Formula & Symmetry & System & Functional & Remark & Result \\
\hline
H adatom overlayer on Ir(100) & - & 1.19 nm² cell & rev-vdW-DF2 & - & work function of the adsorbate-covered surface at 7.6 per nm² 5.76 eV; mean Bader partial charge summed over each adsorbate, at 7.6 adsorbates per square nanometer -0.13 e; work function of the adsorbate-covered surface at 10.1 per nm² 5.73 eV; mean Bader partial charge summed over each adsorbate, at 10.1 adsorbates per square nanometer -0.13 e; work function of the adsorbate-covered surface at 13.4 per nm² 5.69 eV; mean Bader partial charge summed over each adsorbate, at 13.4 adsorbates per square nanometer -0.12 e \\
Si_Mg-doped MgZnO$_{2}$ (Pmc21) at 6.25% site fraction, 1.3×10²¹ Si/cm³ & - & ordered alloy, periodic array of neutral dopants, at the undoped r2SCAN lattice, no spin-orbit coupling & TASK on r²SCAN geometries & not checked against measurements & E$_{F}$ − E$_{C}$ 1.438 eV \\
Si vacancy near the interface of coherently strained Ge on Si(001) & - & 3.4 Å into the Si from interface 1, at a site bonded to 4 Si & TASK & one site in one model; one charge is only metastable; a nearby site is lower; a lower state of another sort isn't counted; the defect moves or rebonds away from this site; the same calculation in HSE06 missed its lab check & 0/-1 trap level above the germanium valence band edge -0.31 eV; -1/-2 trap level above the germanium valence band edge -0.25 eV \\
wurtzite ZnO & - & Ag–vacancy defect pair ($\mathrm{Ag_{Zn}}$–$\mathrm{V_{O}}$), in its lowest form at each charge & DFT-r2SCAN & not checked against measurements & lowest principal value of the force dipole tensor at defect charge q = +1, Fermi level at the top of the valence band (positive when it dilates the crystal) 6.7 eV; P$_{2}$ (principal elastic dipole components ordered P$_{1}$ ≤ P$_{2}$ ≤ P$_{3}$, positive = expansive), q = +1, E$_{F}$ = E$_{VBM}$ 9.1 eV; most positive principal value of the elastic dipole tensor for charge state +1, Fermi level pinned at the VBM (positive for an expansive defect) 9.5 eV \\
fluorinated (110) surface of rutile TiO$_{2}$ with 5.2 terminal and 5.2 bridging F atoms per nm² & - & C atom (bonded to 3 H and O) of intact adsorbed MeOH, coverage 0.87 per nm² & r²SCAN+rVV10 & one of several forms of this termination; the surface is metastable, as it has a lower form & bond distance R(C–H) 1.09 Å; bond distance R(C–O) 1.44 Å; height relative to the topmost heavy atom of the surface before adsorption 1.6 Å \\
a single Ru adatom at an A step (with a square microfacet) of Pd(111) & - & - & transition-state theory on RPBE with PBEsol's prefactor & the same calculation in r2SCAN+rVV10 missed its lab check on barriers; the adatom is metastable, as it's lower once it enters or rearranges the surface; the slab's magnetism may be an artefact & step-down hop rate per path at 25 °C 26 s⁻¹; step-down hop rate per path at 100 °C 4100 s⁻¹; step-down hop rate per path at 250 °C 1.3e+06 s⁻¹; step-down hop rate per path at 400 °C 3.3e+07 s⁻¹ \\
atomic O on the Si-terminated hexagonal MoSi2(10-11) surface & - & the most weakly bound atom of an adsorbed layer of 5.6 O atoms/nm² (4 per cell), with the others left on the surface, most stable site & rev-vdW-DF2 & - & lowest of the three O normal-mode frequencies in a rigid host 379 1/cm; middle of the three vibrational frequencies of O (host atoms fixed) 454 1/cm; O vib. freq. (fixed host, max. of 3 modes) 627 1/cm \\
tetragonal rutile SnO$_{2}$ & - & Ni substituting for Sn, charge +1, spin 1/2, about C2v symmetry, nucleus: Sn with 6 O at 2.06 to 2.09 Å, 4.89 Å from the atom with the most spin, mean of 4 alike & r²SCAN on HSE06 geometries & - & net unpaired spin inside the atomic Voronoi polyhedron 0.000 electrons \\
monoclinic BiSbTe$_{3}$ & P2/m, no. 10 & Cr interstitial defect, an ordered alloy & DFT-HSE06 & - & Cr–Te nearest-neighbour bond length for charge +3 2.79 Å; Cr–Te nearest-neighbour bond length for charge +2 2.85 Å; Cr–Te nearest-neighbour bond length for charge +1 2.91 Å \\
diamond-cubic Ge & Fd-3m & Sb on Ge's site next to interstitial H, in its lowest form at each charge & DFT-r2SCAN & - & P$_{min}$ (q = 0), lowest principal value of the elastic dipole tensor P$_{ij}$ (P > 0 for expansion) 6.1 eV; middle principal value of the elastic dipole tensor P$_{ij}$ at q = 0 (positive = expands the crystal) 6.1 eV; elastic dipole tensor, max. principal value (q = 0, > 0 for expansion) 9.1 eV \\
wurtzite GaN & - & F–Sc defect pair ($\mathrm{F_{N}}$–$\mathrm{Sc_{Ga}}$), net spin 0 μB at charge +2 and 1 μB at charge +1 & HISS & one charge is never the lowest (negative U); one vibration describes it poorly; from an extrapolated curve; such values missed their lab check & Huang–Rhys factor in charge state +1, starting from the geometry of charge state +2 48 \\
cubic Y2O3 & Ia-3 & Sb on Y's site, charge -3, spin 1/2, on the Y site with 6 O at a mean 2.28 Å, about C2 symmetry, nucleus: Y with 6 O at 2.19 to 2.35 Å, 5.85 Å from the atom with the most spin, mean of 2 alike & DFT-HSE06 & this charge is never the stable one & net unpaired spin inside the atomic Voronoi polyhedron 0.003 electrons; l = 0 projected spin population in the atom's PAW sphere 0.001 electrons; spin-up minus spin-down p occupation in the atom's PAW sphere 0.001 electrons; d-projected spin magnetization within the atom's PAW sphere 0.003 electrons \\